Calculated properties

Task: estimate the r2SCAN result for Bi dopant on the Si lattice site at the Shockley partial with 90° between its line and Burgers vector in elemental silicon (space group Fd-3m, no. 227) (Burgers vector 1/6⟨112⟩, line along ⟨110⟩, glide plane (111), core structure: glide set, with the double-period reconstruction, one defect per 15.4 Å of line).
Answer: shortest interatomic distance to Bi at the core in charge state +1 2.65 Å, Löwdin charge on Bi at the dislocation core in charge state +1 0.28 e, lowest-energy site to core center distance (q = +1) 4.1 Å and ΔV/V (Voronoi) of its most favorable site in the clean core (q = +1) 6.6 %

Task: estimate the PBEsol result for Bi solute substituting for Ir at the 60° dislocation with Burgers vector 1/2⟨110⟩ in iridium (space group Fm-3m, no. 225) (dislocation with b = 1/2⟨110⟩ lying along ⟨110⟩ in the (111) slip plane, defect–image distance 8.1 Å along the line).
Answer: distance between Bi and its closest neighboring atom in the bulk 2.75 Å and Löwdin charge of Bi in the bulk 0.10 e

Task: estimate the r2SCAN result for an extra Bi atom in organosilicate glass (SiCOH) with CH₂ as a quarter of its bridges (defect charge 0, energetically preferred site of each cell, arithmetic mean over cells) (remark: this method missed its lab check; the glass is a bond-switching model).
Answer: nearest-neighbour distance from Bi 2.88 Å

Q: What does r2SCAN give for Bi interstitial in a-Al₂O₃ (defect charge -1, energetically preferred site of each cell, arithmetic mean over cells) (remark: this method missed its lab check; a learned potential made the glass)?
A: The nearest-neighbour distance from Bi is 2.33 Å.

Q: What does r2SCAN give for interstitial Bi in organosilicate glass (SiCOH) with a CH3/Si ratio of 2/3 (defect charge 0, energetically preferred site of each cell, arithmetic mean over cells) (remark: this method missed its lab check; the glass is a bond-switching model)?
A: The nearest-neighbour distance from Bi is 2.60 Å.